When Cd4BeSe4S (No. 82) is calculated with DFT-PBEsol, the polycrystalline shear wave velocity is 1.953 km/s and the Debye temperature Θ_D from the average sound velocity is 223.9 K.

When Ba2CaMgPt4Ga4 (C2/m) is calculated with MACE-MPA-0 (machine-learned potential), the polycrystalline shear wave velocity is 1.693 km/s and the Debye temperature Θ_D from the average sound velocity is 199.1 K.

When Hg4Mg4SeSTe6 (No. 8) is calculated with PET-OMat-S (machine-learned potential), the polycrystalline shear wave velocity is 1.523 km/s and the Debye temperature Θ_D from the average sound velocity is 157.9 K.

When Hg3Zn5Se4Te4 (No. 8) is calculated with PET-OMAD-S+D3(BJ) (machine-learned potential), the polycrystalline shear wave velocity is 1.599 km/s and the Debye temperature Θ_D from the average sound velocity is 179.4 K.

We ran hybrid DFT (HSE06) on Sc6Zr3SO2 (C2/m) and found that its polycrystalline shear wave velocity is 3.309 km/s and its Debye temperature Θ_D from the average sound velocity is 411.4 K.

When Na6Rb3SbAs2O12 (No. 23) is calculated with MACE-MPA-0 (machine-learned potential), the polycrystalline shear wave velocity is 2.333 km/s and the Debye temperature Θ_D from the average sound velocity is 300.9 K.

We ran DFT (r2SCAN) on Rb3Lu2ScPo6 (C2/m) and found that its polycrystalline shear wave velocity is 1.574 km/s and its Debye temperature Θ_D from the average sound velocity is 154.2 K.

We ran DFT-PBEsol on PdTa2 (No. 69) and found that its polycrystalline shear wave velocity is 2.062 km/s and its Debye temperature Θ_D from the average sound velocity is 271.9 K.

We ran DFT (r2SCAN) on Pb4Au2Sr3 (No. 12) and found that its polycrystalline shear wave velocity is 1.453 km/s and its Debye temperature Θ_D from the average sound velocity is 154.5 K.

When MoW3 (Fm-3m) is calculated with DFT (r2SCAN), the polycrystalline shear wave velocity is 2.994 km/s and the Debye temperature Θ_D from the average sound velocity is 395.9 K.

We ran DFT-PBEsol on Zn4CdTe5 (No. 8) and found that its polycrystalline shear wave velocity is 1.931 km/s and its Debye temperature Θ_D from the average sound velocity is 209.1 K.

We ran DFT-PBEsol on CaLi2I4 (No. 12) and found that its polycrystalline shear wave velocity is 1.168 km/s and its Debye temperature Θ_D from the average sound velocity is 118.8 K.

When Ti3Rh6Sn2Ge (Immm) is calculated with PET-OMAD-S (machine-learned potential), the polycrystalline shear wave velocity is 2.757 km/s and the Debye temperature Θ_D from the average sound velocity is 374.8 K.

When Sn2Cd4Se3S5 (No. 6) is calculated with PET-MAD-S 1.6 (machine-learned potential), the polycrystalline shear wave velocity is 1.679 km/s and the Debye temperature Θ_D from the average sound velocity is 184.2 K.

When Cu3ZnAu12 (No. 229) is calculated with PET-OMat-S (machine-learned potential), the polycrystalline shear wave velocity is 1.172 km/s and the Debye temperature Θ_D from the average sound velocity is 155.2 K.

We ran DFT-PBEsol on Ga3PAs2 (No. 6) and found that its polycrystalline shear wave velocity is 3.061 km/s and its Debye temperature Θ_D from the average sound velocity is 362.0 K.

When La4Ir8Si7Ge (I-42m) is calculated with PET-MAD-S 1.6 (machine-learned potential), the polycrystalline shear wave velocity is 2.241 km/s and the Debye temperature Θ_D from the average sound velocity is 286.6 K.

We ran DFT-PBEsol on KNaPdSe2 (Cmc21) and found that its polycrystalline shear wave velocity is 1.879 km/s and its Debye temperature Θ_D from the average sound velocity is 214.7 K.

When RuTiSrBaO6 (No. 216) is calculated with DFT (r2SCAN), the polycrystalline shear wave velocity is 4.083 km/s and the Debye temperature Θ_D from the average sound velocity is 584.0 K.

We ran SevenNet-l3i5 (machine-learned potential) on VLi6SbO8 (No. 3) and found that its polycrystalline shear wave velocity is 3.473 km/s and its Debye temperature Θ_D from the average sound velocity is 545.0 K.

When Nb2CrFe3 (P63/mmc) is calculated with DFT (r2SCAN) (remark: doubtful), the polycrystalline shear wave velocity is 3.282 km/s and the Debye temperature Θ_D from the average sound velocity is 453.3 K.

When CuSc5Se5S3 (No. 8) is calculated with PET-MAD-S 1.6 (machine-learned potential), the polycrystalline shear wave velocity is 2.408 km/s and the Debye temperature Θ_D from the average sound velocity is 283.1 K.

We ran DFT-PBEsol on TiPd3Zn2 (P4/mmm) and found that its polycrystalline shear wave velocity is 2.490 km/s and its Debye temperature Θ_D from the average sound velocity is 344.2 K.

We ran DFT-PBEsol on PdNi6 (R-3m) and found that its polycrystalline shear wave velocity is 3.196 km/s and its Debye temperature Θ_D from the average sound velocity is 476.3 K.